First-principles data

Formula & Symmetry & Case & Theory & Remark & Result \\
\hline
gaseous PbMe2 & - & - & PBE0-D3(BJ) & - & Pb-L bond length (L bound through C) 2.278 angstrom; IAO atomic charge at the Pb center 0.62 e; QTAIM charge on the central Pb 0.79 e \\
5-atom Ag nanocluster on the Si(100)-(2×1) surface whose dimer atoms are each terminated by one H & - & most favorable adsorption geometry found, cluster unreacted with the surface & rev-vdW-DF2 & the same calculation in r2SCAN+rVV10 missed its lab check; rests on an intact structure that is metastable against reacting with the surface & E_detach (one atom to an isolated adatom) 0.70 eV \\
low-density amorphous structure of InGaZnO4 at 4.75 grams per cubic centimetre & - & O atom (bonded to 2 In and 1 Ga; 3.42 Å from the defect) at an O vacancy (charge 0; the missing O was bonded to 1 In, 2 Ga and 1 Zn; nearest metals Ga at 1.6 Å, In at 2.1 Å, Ga at 2.2 Å, Zn at 2.5 Å and Ga at 2.9 Å) & r2SCAN & such values missed their lab check; a learned potential made the glass & NQCC C_Q for ¹⁷O 6.24 MHz; ηQ 0.31 \\
the reaction HBr* → Br* + H* on Si-terminated C54-TiSi2(111) precovered with 8.8 Br per nm² & - & 1.36 nm² cell & harmonic transition-state theory on r2SCAN+rVV10//rev-vdW-DF2 & the same calculation in rev-vdW-DF2 missed its lab check on clean surfaces' barriers; the layer has a lower arrangement that the search missed; the surface itself rearranges; the layer rearranges into a higher form than its reference, and a lower one may exist; the search may have missed a lower arrangement of the layer; may include a further rebuilding of the surface; the layer is metastable & log10 of the reactive sticking coefficient at 300 °C, neglecting site blocking by the layer -9.4 \\
oxygen vacancy in amorphous indium–zinc oxide (In:Zn atomic ratio 1:2) & - & simulation cell of 156 atoms, sample ID 6 & DD-PBE0 + transition-state theory with r2SCAN prefactors & a learned potential made the glass; not checked against measurements; the highest saddle's energy is only estimated & log₁₀ Dq (cm² s⁻¹), q = +2, at 100 °C -17.7; log₁₀ Dq (cm² s⁻¹), q = +2, at 200 °C -14.0; log₁₀ Dq (cm² s⁻¹), q = +2, at 300 °C -11.7; log₁₀ Dq (cm² s⁻¹), q = +2, at 400 °C -10.2 \\
single K atom on free-standing ML 1H-MoSe2 with one empty Se column & - & - & HSE06+rVV10 on r2SCAN+rVV10 geometries & the same calculation in r2SCAN+rVV10 missed its lab check & binding strength at the deepest site, measured from the isolated atom (positive if bound) 2.77 eV; energy of the most strongly bound site measured from the adatom state on the pristine sheet -1.19 eV \\
N-doped Ge (Fd-3m, 8.1×10²⁰ cm⁻³, 1.85 at.% substitutional N) & - & r2SCAN cell size and shape kept as before doping, periodically spaced neutral dopants, local point group -43m & r2SCAN & not checked against measurements & average N nearest-neighbor distance 2.164 angstrom; magnitude of the N off-centring from the lattice site 0.00 angstrom; mean nearest-neighbour distance at the substitution site in the pristine host 2.458 angstrom \\
gas-phase dissociation HfBr(NMe2)2 → HfBr(NMe2) + NMe2 & - & - & PBE0-D3(BJ)//ωB97X-D3(BJ) & not checked against measurements; the spin-orbit correction may lower a closed shell slightly too much & bond dissociation energy at 0 K 3.92 eV \\
h-BN & P63/mmc & interstitial H, at the measured lattice, charge 0, spin 1/2, about C3v symmetry, nucleus: B with 3 N at 1.44 to 1.45 Å, 2.94 Å from the atom with the most spin, mean of 6 alike & HSE06 & this charge is never the stable one; in a test radical the isotropic part was over 25% off the all-electron value & isotropic hyperfine parameter a for ¹¹B -4.02 MHz; ¹¹B anisotropic hyperfine constant b (A∥ = a + 2b) 0.69 MHz \\
91-degree asymmetric boundary where the (9 -1 2) face of one C11b MoSi2 grain meets the (0 1 -5) face of another & - & - & r2SCAN & - & distance from the center of the largest interstitial hole to the nearest nucleus 2.18 angstrom \\
O-deficient, Ca-doped monoclinic Hf0.25Zr0.75O2 (P21/c), 3.12% of cation sites holding Ca and 1.56% of O sites empty for charge neutrality & - & stress-free, Zr24Hf7CaO63 SQS supercell, one configuration & r2SCAN & - & mean static dielectric constant at fixed strain 19.3; lowest eigenvalue of the clamped static dielectric tensor 16.1; intermediate principal component of the static permittivity tensor (clamped) 20.3; maximum principal value of the clamped static dielectric tensor (constant strain) 21.7 \\
the reaction TaH(CH3)3Cl* → Ta(CH3)3Cl* + H* on Al-terminated Al3Ta(110) & - & - & r2SCAN+rVV10//rev-vdW-DF2 & this method puts whole depositions too far uphill & ΔEr (each adsorbed species calculated separately) 0.25 eV \\
free-standing (110) slab of polar orthorhombic (Pca21) Hf0.5Zr0.5O2 with 6 cation layers & - & clean slab, c as the polar axis, Hf layers alternating with Zr layers & one-shot HSE06 on r2SCAN+rVV10 orbitals and geometries & not checked against measurements & E_surf (mean of both faces) 1.6 J m⁻²; energy with respect to the bulk monoclinic (P21/c) phase 670.2 meV per cation; bulk energy of the parent phase with respect to monoclinic P21/c bulk 66.7 meV per cation \\
Ru(0001) under a methylated silica monolayer that faces it with 4 methyl groups per Si8O12 cell & - & a model of a low-k dielectric & rev-vdW-DF2 & not checked against measurements; an idealized interface & interfacial work of adhesion 0.152 J m⁻² \\
NiGe2 & Cmce, #64 & r2SCAN-relaxed structure, c < b < a & r2SCAN + Boltzmann transport with a constant mean free path & this method missed its lab check; the bands' parts of the mean Hall coefficient nearly cancel, so unequal scattering could change even its sign & apparent Hall density at T = 295 K based on the magnitude of the average RH 13.4 ×10²² cm⁻³; Hall mobility per nm of mean free path at 295 K 0.373 cm2/V·s \\
gas-phase reaction MoBr4 + SiH4 → MoHBr3 + SiH3Br & - & - & r2SCAN-D4//PBE0-D3(BJ) & not checked against measurements & ΔH(298 K) of reaction 45.7 kJ/mol \\